First-principles data

Sm2O2S(01-11) on top of RbLaO2(10-14) | r²SCAN+rVV10 | ideal work of separation: 0.821 J m⁻² | closest atomic contact across the interface: 2.33 angstrom | interfacial dipole: 1.78 eV
Ag(111) on top of Ca2SiO4(010), coincidence cell 2 | r²SCAN+rVV10 (remark: this method failed a lab check: work of separation) | ideal work of separation: 0.651 J m⁻²
YCuO2(11-20) on top of InN(11-20), coincidence cell 2 | r²SCAN+rVV10 | ideal work of separation: 1.51 J m⁻² | closest atomic contact across the interface: 2.13 angstrom | interfacial dipole: -1.51 eV
NaF(100) on top of GaAs(110) | r²SCAN+rVV10 | ideal work of separation: 0.230 J m⁻² | closest atomic contact across the interface: 2.03 angstrom | interfacial dipole: -1.80 eV